Simulation summary

At the HSE06 level, Se substituting for O in SrLa2O4 (Fd-3m) (1 in 16) shows a theoretical largest spacing between adjacent energy levels near the Fermi level of 4.230 eV and a theoretical gap between the highest occupied and lowest unoccupied levels of 4.230 eV.
At the r2SCAN+SOC level, neutral antisite vanadium on the niobium sublattice (site 3 of 3) in Nb3V2C2N3 (P3m1) (40-atom simulation cell) shows an electronic density of states near the Fermi level (within about 0.4 eV) of 0.524 states/eV per atom.
According to HSE06, a neutral vacancy on the fluorine sublattice (site 1 of 2) in LiH2AsOF6 (Imma) (vs. pure elements, 44 atoms/cell) (remark: doubtful: it includes the strain energy of another functional's geometry) has a defect formation energy of 4.1 eV.
At the r2SCAN+D3(BJ)-ATM level, a gallium substitutional on germanium in HfGeO4 (I41/amd) (1-in-8 replacement) shows a total spin moment per cell of 1 Bohr magnetons and a maximum site-projected spin moment of 0.135 Bohr magnetons.
At the HSE06 level, Ge substituting for In in ScInMn2O6 (R3) (1 in 4) (remark: doubtful) shows a theoretical largest spacing between adjacent energy levels near the Fermi level of 1.048 eV.
According to r2SCAN, Ti2TaMo3 (P4mm) has a formation energy per atom of -0.1 eV atom⁻¹.
According to optB88-vdW, Zr2V3IrGa2 (Imm2) has a magnetic moment of 0.0 μB/atom.
According to HSEsol+SOC, AgBi2S3F (010) (P21/m) (film thickness 3.9 Å) has a theoretical lowest direct band-gap energy E_dir of 2.346 eV.
At the mBEEF level, a zinc substitutional on copper (site 2 of 4) in Ag3Cu4 (I4mm) (doped with 5% zinc) shows an electronic density of states near the Fermi level (within about 0.4 eV) of 0.274 states/eV per atom.
At the LDA level, a silicon substitutional on gallium (site 2 of 5) in Ga5AlAs4Sb2 (Pmm2) (1-in-10 replacement) shows a theoretical gap between the highest occupied and lowest unoccupied levels of 0.000 eV.
At the r2SCAN level, a neutral vacancy on the cobalt sublattice (8-fold site) in TaCo6Al5 (Cmmm) (vs. pure elements, 36 atoms/cell) (remark: doubtful: it includes the strain energy of another functional's geometry) shows a defect formation energy of 1.4 eV.
At the PBEsol level, a (110) film of Pb3SnSe4 (about 12 Å thick ({100} on the underlying cubic axes)) shows a unit-cell edge length a of 6.055 Å, a unit-cell parameter b of 12.16 Å, an average nearest-neighbour interatomic distance of 2.850 Å and a thickness between the outermost atoms of 9.077 Å.
At the WC level, Ag2AuGaF6 (C2/m) (remark: doubtful: it includes the strain energy of another functional's geometry) shows a formation energy per atom of -1.5 eV atom⁻¹.
According to r2SCAN, V2Ru3Ge2 (11-20) (R3m) (film thickness 4.1 Å) has a theoretical band gap of 0.0 eV.
According to vdW-DF2, a selenium substitutional on arsenic in InGaPAs (P2221) (1-in-8 replacement) has a ΔE_sub of -0.2 eV.
At the HSE06 level, As substituting for O (4-fold site) in bridgmanite (MgSiO3) (Pnma) (1 in 24) shows a unit-cell edge length a of 4.959 Å, a unit-cell parameter b of 7.186 Å, a cell length c of 4.826 Å, a mean dopant–neighbour distance over the 4 closest atoms of 2.294 Å and a change in average atomic volume of 6.402 %.
According to PBEsol+DMFT, V4Mo3Co (P4/mmm) has a max. long-lived d moment (PM state) of 0.517 Bohr magnetons and a maximum equal-time d-shell moment of 1.883 Bohr magnetons.
According to HSE12s, Hf3Co4Ge2Si2 (Immm) (remark: doubtful: the run may have ended in a false, metastable or unconverged electronic or spin state) has an electronic density of states near the Fermi level (within about 0.4 eV) of 0.303 states/eV per atom.
According to r2SCAN, Ta2MoCo (110) (P4/mmm) (film thickness 8.9 Å) has an average nearest-neighbour interatomic distance of 2.589 Å, a vertical distance between the film's topmost and bottommost nuclei of 6.696 Å and a closest atom–atom distance of 2.449 Å.
According to r2SCAN, a manganese substitutional on nickel in MgNiO2 (Pmmm) (1-in-8 replacement) has a total spin moment per cell of 3 Bohr magnetons and a maximum site-projected spin moment of 4.188 Bohr magnetons.
At the DD-RSH-CAM level, an yttrium substitutional on calcium in cubic CaSiO3 perovskite (doped with 12.5% yttrium) (remark: doubtful: the cell's symmetry or starting geometry may have kept it from a lower structure) shows a theoretical largest spacing between adjacent energy levels near the Fermi level of 6.395 eV.
According to PBEsol, In3Te (110) (P4/mmm) (film thickness 5.6 Å) has an electronic density of states near the Fermi level (within about 0.2 eV) of 0.521 states/eV per atom.
According to PBEsol, a tin substitutional on copper in infinite-layer CaCuO2 (doped with 8.33% tin) has an electronic density of states near the Fermi level (within about 0.4 eV) of 0.146 states/eV per atom.
At the r2SCAN level, a neutral vacancy on the copper sublattice (site 2 of 3) in PdCu5Zn6 (Cmmm) (vs. pure elements, 36 atoms/cell) shows a defect formation energy of 0.7 eV.
According to optPBE-vdW, Ga substituting for In in D019 Ti3In (P63/mmc) (1 in 6) has an electronic density of states near the Fermi level (within about 0.4 eV) of 1.292 states/eV per atom.
At the LDA level, a neutral Mg interstitial in MgNiSi (P4/nmm) (48-atom cell, from the pure elements) (remark: doubtful: it includes the strain energy of another functional's geometry) shows a defect formation energy of 1.2 eV.
At the PET-MAD-S 1.6 (machine-learned potential) level, the (100) surface of CaZn3Ge2 (C2/m) (21.5 Å film) shows a surface energy per unit area of 0.9 J/m2.
At the HSE06 level, the (11-20) surface of Co4PtNi (P6/mmm) (6.0 Å film) shows a theoretical band gap of 0.0 eV.
At the HSE06 level, a molybdenum substitutional on niobium in Nb2Ni (I4/mcm) (1-in-16 replacement) shows a ΔE_sub of 0.4 eV.
According to WC, an indium substitutional on cadmium in MgCdZn4S6 (R3m) (1-in-4 replacement) (remark: doubtful: the moment doesn't fit the electron count, so bands are partly filled on this k-mesh) has a total spin moment per cell of 0.770 Bohr magnetons and a maximum site-projected spin moment of 0.243 Bohr magnetons.
At the rVV10 level, a neutral vacancy on the platinum sublattice in TiPtS2Se2 (Pm) (vs. pure elements, 24 atoms/cell) shows a defect formation energy of 2.1 eV.
At the HSE06 level, SnGe4Si (Pm) shows an electronic density of states near the Fermi level (within about 0.4 eV) of 0.020 states/eV per atom.